First-principles data

gaseous tetrakis(trifluorophosphine)platinum (Pt(PF3)4), P atom (bonded to 3 F and Pt; one of 4 alike), isolated molecule; r2SCAN ΔSCF on r2SCAN+rVV10 geometries (remark: its lab check passed, but lacked some of these elements); core-level P 2p3/2 binding energy (from the vacuum level, calibrated to one measured line) 141.23 eV; core-level P 2p3/2 binding-energy shift (relative to P bonded to 3 H in gaseous PH3) 4.19 eV; initial-state part of the P 2p3/2 shift (relative to P bonded to 3 H in gaseous PH3) 4.97 eV; final-state (screening) part of the P 2p3/2 shift (relative to P bonded to 3 H in gaseous PH3) -0.78 eV
clean InP(110) surface, surface P atom (bonded to H and 3 In; 0.4 Å below the adsorbate-free surface's top heavy atom) beside reacted HCl (split into Cl (on In) and H (on P)), coverage 0.68 per nm²; r2SCAN ΔSCF on r2SCAN+rVV10 geometries (remark: its lab check passed, but had no case like this; other products may be lower); core-level P 2p3/2 binding energy (from the vacuum level of the adsorbate-free surface, calibrated to one measured line) 134.22 eV; core-level P 2p3/2 binding-energy shift (relative to the substrate's own line) 0.90 eV; initial-state part of the P 2p3/2 shift (relative to the substrate's own line) 0.50 eV; final-state (screening) part of the P 2p3/2 shift (relative to the substrate's own line) 0.40 eV